Simulation summary

DFT-PBEsol run on FrCdCl₃ (P6₃/mmc) finished: V/N = 30.3 Å³ per atom
MACE-MPA-0 (machine-learned potential) run on Pb₆HgTe₇ (I4/mmm) finished: formation enthalpy = -0.36 eV/atom
DFT-PBEsol run on Y₂NiPtC (P4/mmm) (remark: without LO-TO splitting) finished: highest phonon wavenumber at q = 0 (without LO–TO splitting) = 861 1/cm
rVV10 run on Kr (P6₃/mmc), pressurized to 2 GPa finished: theoretical band gap = 6.94 eV [experiment: Kr (solid) at ambient pressure: band gap 11.6 eV (between occupied and unoccupied single-particle bands)]